Simulation summary

Crystal & Symmetry & Functional & Result \\
\hline
SnPtAcO$_6$ & P$\bar{3}$1c, trigonal & DFT (r2SCAN) & absolute value of the spin moment μ$_S$ at the Pt site (SOC included) 0.22 μ_B; net spin moment μ$_S$ from a spin-orbit calculation 0.67 μB per formula unit \\
IrFeCr$_2$ & Immm, orthorhombic & DFT (r2SCAN) & absolute value of the spin moment μ$_S$ at the Cr site (SOC included) 2.74 μ_B; absolute value of the spin moment μ$_S$ at the Fe site (SOC included) 2.91 μ_B; absolute value of the spin moment μ$_S$ at the Ir site (SOC included) 0.25 μ_B \\